orthorhombic I
functional: MGGAC
electron effective mass: 2.65 m_0

C22H12S4 in P-1, under 1 GPa pressure
functional: rVV10
remark: doubtful: the cell isn't fully relaxed
electron effective mass: 3.13 m_0

Cs2MnF2Cl4 in I4/mmm
functional: WC
electron effective mass: 1.26 m_0

C1 O1 Se1 in R3m
functional: r2SCAN+D3(BJ)
remark: doubtful
electron effective mass: 1.51 m_0

Ba1 La2 O4 in Cmcm
functional: vdW-DF-C09
electron effective mass: 0.73 m_0

C11H17NO3 in P1, +1.5% uniaxial strain along [001], other dimensions held
functional: HSE06+D3(BJ)
remark: doubtful
electron effective mass: 4.39 m_0

PtN2 in Pa-3, -1.5% biaxial strain in the (111) plane
functional: r2SCAN+rVV10
electron effective mass: 0.46 m_0

N2 Ti1 Zn1 in P3m1
functional: PBEsol
electron effective mass: 1.49 m_0

MgCd2Te3 in Cc, +0.5% uniaxial strain along [010]
functional: HSE06
electron effective mass: 0.14 m_0

Rb1 Sc1 Te2 in P63/mmc
functional: LDA
electron effective mass: 0.54 m_0

Cu2HgTiS4 in I-42m, +2.25% uniaxial strain along [100], other dimensions held
functional: r²SCAN
electron effective mass: 0.66 m_0

Na4K2I5Cl in C2/m
functional: AM05
electron effective mass: 0.33 m_0